DFT results

| Compound | Symmetry | Case | Theory | Remark | Result |
|---|---|---|---|---|---|
| interstitial Ir in a bond-switching model of normal-density amorphous SiO2 | - | charge -1, mean over cells' lowest sites | r²SCAN | the glass is a bond-switching model | Bader charge of Ir -0.79 e; net spin moment 0.0 μB |
| NiAl (nickel monoaluminide) | No. 221 | vacancy-mediated migration of Ir, on Ni's site, paired with a vacancy of Ni | r²SCAN | - | Bader charge of Ir (in the lowest state) -3.86 e; magnetic moment of Ir (in the lowest state) 0 μB; relaxation volume (in the lowest state) 1.8 Å³; shortest Ir-Al distance (in the lowest state) 2.52 Å; shortest Ir-Ni distance (in the lowest state) 2.83 Å |
| Nb2N (diniobium nitride) | No. 162 | interstitial Ir (Ir_i) diffusion | r²SCAN | - | Bader charge of Ir (in the lowest state) -1.44 e; magnetic moment of Ir (in the lowest state) 0 μB; relaxation volume (in the lowest state) 19.4 Å³; shortest Ir-Nb distance (in the lowest state) 2.30 Å; shortest Ir-N distance (in the lowest state) 2.38 Å |
| clean Ir(111) | - | surface Ir atom (bonded to 9 Ir, and to Ir of the adsorbate; level with the adsorbate-free surface's top heavy atom; one of 2 alike) beside intact adsorbed (1,5-cyclooctadiene)(ethylcyclopentadienyl)iridium, coverage 0.63 per nm² | r2SCAN on r2SCAN+rVV10 geometries | partly dissociated, with a bond stretched by over 18% | Bader charge of Ir (ground state) -0.11 e; Bader charge of Ir (with the core hole, counting its charge) -0.27 e; range of the initial-state Ir 4f7/2 shifts over the like atoms (highest less lowest) 0.09 eV |
| Ag (elemental silver) | No. 225 | vacancy-mediated migration of Ir, on Ag's site, paired with a vacancy of Ag | r²SCAN | - | Bader charge of Ir (in the lowest state) -0.46 e; magnetic moment of Ir (in the lowest state) 0 μB; relaxation volume (in the lowest state) -10.1 Å³; shortest Ir-Ag distance (in the lowest state) 2.86 Å |
| TiB2 | P6/mmm | Ir migration by the interstitial mechanism | r²SCAN | - | Bader charge of Ir (in the lowest state) -1.61 e; magnetic moment of Ir (in the lowest state) 0 μB; relaxation volume (in the lowest state) 26.7 Å³; shortest Ir-B distance (in the lowest state) 1.97 Å; shortest Ir-Ti distance (in the lowest state) 2.49 Å |
| MoN | Pnma | Ir migration by the vacancy mechanism, on Mo's site, paired with a vacancy of Mo, axes b < c < a | r²SCAN | - | Bader charge of Ir (in the lowest state) 0.75 e; magnetic moment of Ir (in the lowest state) 0 μB; relaxation volume (in the lowest state) -4.6 Å³; shortest Ir-N distance (in the lowest state) 2.05 Å |
| RuSi (ruthenium monosilicide) | No. 221 | vacancy-mediated migration of Ir, on Ru's site, paired with a vacancy of Ru | r²SCAN | - | Bader charge of Ir (in the lowest state) -1.58 e; magnetic moment of Ir (in the lowest state) 0 μB; relaxation volume (in the lowest state) -4.2 Å³; shortest Ir-Si distance (in the lowest state) 2.50 Å; shortest Ir-Ru distance (in the lowest state) 2.90 Å |